At the r2SCAN+U level, UK2Cl4F2 (P-1) shows an n-type DOS effective mass of 23 m0, a N$_c$ at 300 K of 2.7e+21 per cm³, an energy separation to the next conduction band of the same spin of 0.00 eV, a ΔE from CBM to opposite-spin CBM of 0.65 eV, a m$_h$* of 40 m0 and a valence-band density-of-states effective mass of 9.9 m0.

According to r2SCAN+U, CaFe$_2$(PO$_4$)$_2$ (C2/c, monoclinic) has an n-type DOS effective mass of 3.2 m0, a N$_c$ at 300 K of 1.4e+20 per cm³, an energy separation to the next conduction band of the same spin of 0.00 eV, a ΔE from CBM to opposite-spin CBM of 0.12 eV, a valence-band density-of-states effective mass of 19 m0 and a valence-band effective DOS at 300 K of 2e+21 per cm³.

According to r2SCAN meta-GGA, Ca$_3$BN$_3$ (P6$_3$/m, hexagonal) has an n-type DOS effective mass of 0.44 m0, a N$_c$ at 300 K of 7.2e+18 per cm³, an energy separation to the next conduction band of 1.01 eV, a m$_h$* of 3.0 m0, a valence-band density-of-states effective mass of 3.1 m0 and a valence-band effective DOS at 300 K of 1.4e+20 per cm³.

According to r2SCAN+U, LiMn(PO$_4$)F (P-1, triclinic) has an n-type DOS effective mass of 5.6 m0, a N$_c$ at 300 K of 3.3e+20 per cm³, an energy separation to the next conduction band of the same spin of 0.14 eV, a m$_h$* of 8.7 m0, a valence-band density-of-states effective mass of 11 m0 and a valence-band effective DOS at 300 K of 9.4e+20 per cm³.

According to r2SCAN+rVV10, C$_6$H$_{13}$O$_3$P (P2$_1$/m, monoclinic) has an n-type DOS effective mass of 0.95 m0, a N$_c$ at 300 K of 2.3e+19 per cm³, an energy separation to the next conduction band of 1.01 eV, a m$_h$* of 3.9 m0, a valence-band density-of-states effective mass of 7.5 m0 and a valence-band effective DOS at 300 K of 5.2e+20 per cm³.

According to r2SCAN+U+rVV10, K$_2$FeSnCl$_6$ (P-1, triclinic) has an n-type DOS effective mass of 4.0 m0, a N$_c$ at 300 K of 2e+20 per cm³, an energy separation to the next conduction band of the same spin of 0.06 eV, a m$_h$* of 1.9 m0, a valence-band density-of-states effective mass of 2.3 m0 and a valence-band effective DOS at 300 K of 8.5e+19 per cm³.

According to r2SCAN meta-GGA, NaPrFeH$_6$ (P3m1, trigonal) has an n-type DOS effective mass of 1.6 m0, a N$_c$ at 300 K of 5.1e+19 per cm³, an energy separation to the next conduction band of 1.22 eV, a m$_h$* of 9.2 m0, a valence-band density-of-states effective mass of 23 m0 and a valence-band effective DOS at 300 K of 2.7e+21 per cm³.

At the r2SCAN meta-GGA level, Na$_3$Er$_3$TeS$_8$ (R-3m, rhombohedral) shows an n-type DOS effective mass of 0.93 m0, a N$_c$ at 300 K of 2.3e+19 per cm³, an energy separation to the next conduction band of 0.67 eV, a m$_h$* of 1.1 m0, a valence-band density-of-states effective mass of 5.2 m0 and a valence-band effective DOS at 300 K of 3e+20 per cm³.

At the r2SCAN+rVV10 level, C$_{44}$H$_{26}$ (P-1, triclinic) shows an n-type DOS effective mass of 2.9 m0, a N$_c$ at 300 K of 1.3e+20 per cm³, an energy separation to the next conduction band of 0.36 eV, a m$_h$* of 1.2 m0, a valence-band density-of-states effective mass of 1.8 m0 and a valence-band effective DOS at 300 K of 6.2e+19 per cm³.

At the r2SCAN+U level, NaCeCu$_2$F$_8$ (I422, tetragonal) shows an n-type DOS effective mass of 8.0 m0, a N$_c$ at 300 K of 5.6e+20 per cm³, an energy separation to the next conduction band of the same spin of 0.08 eV, a m$_h$* of 49 m0, a valence-band density-of-states effective mass of 21 m0 and a valence-band effective DOS at 300 K of 2.4e+21 per cm³.

At the r2SCAN+U+rVV10 level, RbCaTiCl6 (C2/c) shows an n-type DOS effective mass of 9.3 m0, a N$_c$ at 300 K of 7.2e+20 per cm³, an energy separation to the next conduction band of the same spin of 0.00 eV, a ΔE from CBM to opposite-spin CBM of 0.64 eV, a m$_h$* of 20 m0 and a valence-band density-of-states effective mass of 7.0 m0.

At the r2SCAN+rVV10 level, CaAu$_2$F$_{12}$ (P-4m2, tetragonal) shows an n-type DOS effective mass of 2.8 m0, a N$_c$ at 300 K of 1.1e+20 per cm³, an energy separation to the next conduction band of 0.00 eV, a m$_h$* of 4.5 m0, a valence-band density-of-states effective mass of 10 m0 and a valence-band effective DOS at 300 K of 8.3e+20 per cm³.

According to r2SCAN+rVV10, ordered Cs$_{0.6}$Li$_{0.4}$Br (Imm2, orthorhombic) has an n-type DOS effective mass of 0.34 m0, a N$_c$ at 300 K of 4.9e+18 per cm³, an energy separation to the next conduction band of 0.24 eV, a m$_h$* of 1.6 m0, a valence-band density-of-states effective mass of 1.8 m0 and a valence-band effective DOS at 300 K of 6.2e+19 per cm³.

At the r2SCAN meta-GGA level, La$_2$ScCrS$_6$ (P2$_1$/c, monoclinic) shows an n-type DOS effective mass of 1.4 m0, a N$_c$ at 300 K of 4.4e+19 per cm³, an energy separation to the next conduction band of the same spin of 0.12 eV, a m$_h$* of 0.77 m0, a valence-band density-of-states effective mass of 0.94 m0 and a valence-band effective DOS at 300 K of 2.3e+19 per cm³.

At the r2SCAN+rVV10 level, CdSb$_2$S$_4$ (C2/m, monoclinic) shows an n-type DOS effective mass of 0.56 m0, a N$_c$ at 300 K of 1e+19 per cm³, an energy separation to the next conduction band of 0.88 eV, a m$_h$* of 1.2 m0, a valence-band density-of-states effective mass of 3.4 m0 and a valence-band effective DOS at 300 K of 1.6e+20 per cm³.

At the r2SCAN+U level, UAg3Cl8 (C222) shows an n-type DOS effective mass of 16 m0, a N$_c$ at 300 K of 1.6e+21 per cm³, an energy separation to the next conduction band of the same spin of 0.03 eV, a m$_h$* of 3.4 m0, a valence-band density-of-states effective mass of 6.2 m0 and a valence-band effective DOS at 300 K of 3.9e+20 per cm³.

At the r2SCAN meta-GGA level, NbNiIn (F-43m, cubic) shows an n-type DOS effective mass of 1.2 m0, a N$_c$ at 300 K of 3.2e+19 per cm³, an energy separation to the next conduction band of 0.71 eV, a m$_h$* of 0.23 m0, a valence-band density-of-states effective mass of 0.80 m0 and a valence-band effective DOS at 300 K of 1.8e+19 per cm³.

According to r2SCAN meta-GGA, Cs$_3$HoNb$_2$O$_8$ (P-3m1, trigonal) has an n-type DOS effective mass of 1.8 m0, a N$_c$ at 300 K of 5.9e+19 per cm³, an energy separation to the next conduction band of 0.00 eV, a m$_h$* of 4.4 m0, a valence-band density-of-states effective mass of 12 m0 and a valence-band effective DOS at 300 K of 1e+21 per cm³.

At the r2SCAN+U level, Ba$_2$SrCr$_2$O$_6$ (I4/mmm, tetragonal) shows an n-type DOS effective mass of 1.7 m0, a N$_c$ at 300 K of 5.5e+19 per cm³, an energy separation to the next conduction band of the same spin of 2.25 eV, a m$_h$* of 4.0 m0, a valence-band density-of-states effective mass of 5.1 m0 and a valence-band effective DOS at 300 K of 2.9e+20 per cm³.

At the r2SCAN+U level, CeGdCl3 (C2/m) shows an n-type DOS effective mass of 17 m0, a N$_c$ at 300 K of 1.8e+21 per cm³, an energy separation to the next conduction band of the same spin of 0.00 eV, a m$_h$* of 5.8 m0, a valence-band density-of-states effective mass of 6.7 m0 and a valence-band effective DOS at 300 K of 4.3e+20 per cm³.

At the r2SCAN meta-GGA level, SrAc$_2$H$_8$ (Immm, orthorhombic) shows an n-type DOS effective mass of 1.4 m0, a N$_c$ at 300 K of 4.1e+19 per cm³, an energy separation to the next conduction band of 2.06 eV, a m$_h$* of 0.60 m0, a valence-band density-of-states effective mass of 1.1 m0 and a valence-band effective DOS at 300 K of 2.8e+19 per cm³.

According to r2SCAN meta-GGA, apatite-type Pb$_5$(PO$_4$)$_3$I has an n-type DOS effective mass of 0.88 m0, a N$_c$ at 300 K of 2.1e+19 per cm³, an energy separation to the next conduction band of 0.00 eV, a m$_h$* of 0.68 m0, a valence-band density-of-states effective mass of 4.0 m0 and a valence-band effective DOS at 300 K of 2e+20 per cm³.

At the r2SCAN+rVV10 level, C$_8$H$_{10}$F$_3$N$_3$O$_4$ (P1, triclinic) shows an n-type DOS effective mass of 11 m0, a N$_c$ at 300 K of 9.2e+20 per cm³, an energy separation to the next conduction band of 0.15 eV, a m$_h$* of 9.1 m0, a valence-band density-of-states effective mass of 8.1 m0 and a valence-band effective DOS at 300 K of 5.8e+20 per cm³.

According to r2SCAN+rVV10, C$_{11}$H$_9$N$_5$OS (P-1, triclinic) has an n-type DOS effective mass of 9.0 m0, a N$_c$ at 300 K of 6.7e+20 per cm³, an energy separation to the next conduction band of 0.01 eV, a m$_h$* of 7.0 m0, a valence-band density-of-states effective mass of 10 m0 and a valence-band effective DOS at 300 K of 7.9e+20 per cm³.

According to r2SCAN+U, Ca$_4$FeO$_5$ (C2/m, monoclinic) has an n-type DOS effective mass of 1.5 m0, a N$_c$ at 300 K of 4.5e+19 per cm³, an energy separation to the next conduction band of the same spin of 0.25 eV, a m$_h$* of 35 m0, a valence-band density-of-states effective mass of 18 m0 and a valence-band effective DOS at 300 K of 2e+21 per cm³.

At the r2SCAN+rVV10 level, Cs$_2$PbZn$_2$Se$_4$ (C2/m, monoclinic) shows an n-type DOS effective mass of 0.81 m0, a N$_c$ at 300 K of 1.8e+19 per cm³, an energy separation to the next conduction band of 0.41 eV, a m$_h$* of 1.1 m0, a valence-band density-of-states effective mass of 2.1 m0 and a valence-band effective DOS at 300 K of 7.8e+19 per cm³.

According to r2SCAN+U, MgVP$_2$O$_7$ (C2, monoclinic) has an n-type DOS effective mass of 0.57 m0, a N$_c$ at 300 K of 1.1e+19 per cm³, an energy separation to the next conduction band of the same spin of 0.33 eV, a valence-band density-of-states effective mass of 29 m0, a valence-band effective DOS at 300 K of 4e+21 per cm³ and an energy separation to the next valence band of the same spin of 0.01 eV.

At the r2SCAN meta-GGA level, BaO6H4 (P1) shows an n-type DOS effective mass of 1.3 m0, a N$_c$ at 300 K of 3.8e+19 per cm³, an energy separation to the next conduction band of 0.79 eV, a m$_h$* of 17 m0, a valence-band density-of-states effective mass of 17 m0 and a valence-band effective DOS at 300 K of 1.8e+21 per cm³.

At the r2SCAN+U+rVV10 level, Mo$_3$SeCl$_7$ (P3m1, trigonal) shows an n-type DOS effective mass of 4.7 m0, a N$_c$ at 300 K of 2.6e+20 per cm³, an energy separation to the next conduction band of the same spin of 0.10 eV, a m$_h$* of 11 m0, a valence-band density-of-states effective mass of 5.9 m0 and a valence-band effective DOS at 300 K of 3.6e+20 per cm³.

According to r2SCAN meta-GGA, Y$_2$HfS$_5$ (Pnma, orthorhombic) has an n-type DOS effective mass of 0.74 m0, a N$_c$ at 300 K of 1.6e+19 per cm³, an energy separation to the next conduction band of 0.38 eV, a m$_h$* of 0.75 m0, a valence-band density-of-states effective mass of 0.71 m0 and a valence-band effective DOS at 300 K of 1.5e+19 per cm³.

At the r2SCAN+rVV10 level, C$_4$H$_{12}$AgNSe$_5$ (Cc, monoclinic) shows an n-type DOS effective mass of 2.4 m0, a N$_c$ at 300 K of 9.5e+19 per cm³, an energy separation to the next conduction band of 0.08 eV, a m$_h$* of 3.0 m0, a valence-band density-of-states effective mass of 5.8 m0 and a valence-band effective DOS at 300 K of 3.5e+20 per cm³.

At the r2SCAN+rVV10 level, KGaAl$_2$Br$_8$ (R-3, rhombohedral) shows an n-type DOS effective mass of 0.54 m0, a N$_c$ at 300 K of 1e+19 per cm³, an energy separation to the next conduction band of 0.49 eV, a m$_h$* of 3.1 m0, a valence-band density-of-states effective mass of 8.1 m0 and a valence-band effective DOS at 300 K of 5.8e+20 per cm³.